Computed values

We ran DFT (PBEsol) on hafnium on the gallium site in wurtzite GaN (P6<sub>3</sub>mc, no. 186) (q = +1) (remark: from a small supercell, whose images affect the defect strongly) and found that its distance from Hf to N (the 3 nearest N) is 2.03 Å, its stretching force constant between Hf and N (the 3 nearest N) is 15.5 eV/Å², its distance from Hf to N (the 4th nearest N) is 2.04 Å and its stretching force constant between Hf and N (the 4th nearest N) is 14.2 eV/Å².